PBEsol+D3(BJ) run on In3Ga4AlAs8 in Cm, neutral In interstitial, 32-atom cell, from the pure elements (remark: doubtful: it includes the strain energy of another functional's geometry) finished: ΔEf = 2.49 eV
HSE06 run on Mg6Ir2Ag in P-3m1, (11-20) surface, 9.1 Å film finished: calculated electronic band gap = 0.00 eV
PBEsol run on lakargiite (calcium zirconium trioxide), (001) surface plane, thickness t = 8.3 Å finished: IP = 5.89 eV
r²SCAN+rVV10 run on ordered Fe3Ga0.5Al0.5 in P4/mmm, no. 123, Al-site Ge (GeAl), 1 out of 4 finished: N(E) within ~0.4 eV of EF = 0.428 states/eV per atom, spin polarization near the Fermi level = -36.34 %, M_tot per cell = 57.71 μ_B, maximum site-projected spin moment = 2.582 μ_B
r2SCAN run on NbTiAlO6 in Cc, no. 9, Al-site Cd (CdAl), 1 out of 4 finished: substitution energy E_sub = 6.00 eV
HSEsol run on ZrHf5N5 in C2/m, no. 12 finished: N(E) within ~0.4 eV of EF = 0.289 states/eV per atom
r²SCAN+D3(BJ) run on HgC4N2H4Br2 in C2/m, no. 12, neutral N vacancy defect (VN), 26-atom simulation cell finished: M_tot per cell = 1 μ_B, maximum site-projected spin moment = 0.121 μ_B
TM run on Ga3Pd4Ca2Si in P-4m2, no. 115, Pd-site Pt (PtPd) (site 1 of 3), 12.5% Pt substitution finished: N(E) within ~0.4 eV of EF = 0.462 states/eV per atom
PBEsol run on CdCrO6I in P312, no. 149 (remark: not the ground state) finished: single-crystal elastic constant C13 = 71.82 GPa, single-crystal elastic constant C33 = 135.2 GPa, single-crystal elastic constant C44 = 36.40 GPa, maximum site-projected spin moment = 2.253 μ_B, ν_VRH = 0.317, polycrystalline longitudinal sound velocity = 5.706 km s⁻¹
r²SCAN+rVV10 run on SnZnSCl2 in Cmcm, no. 63 finished: volume per atom = 22.3 A^3/atom
LDA run on RbYTlInI6 in R3 (remark: doubtful) finished: electron effective mass m* = 1.51 m0
r2SCAN run on VTi3Te8 in R-3m, no. 166, two-dimensional structure, 1 ML finished: net magnetization = 0.14 Bohr magnetons per atom